Computed values

According to DFT-HSE06, a zinc-for-silicon substitution in alpha-quartz O2Si (q = -1, S = 1/2, approximately C2 symmetry) has a net spin on all the O atoms of 0.84 electrons, a net spin on all the Si atoms of 0.00 electrons and a net spin on all the Zn atoms of 0.15 electrons.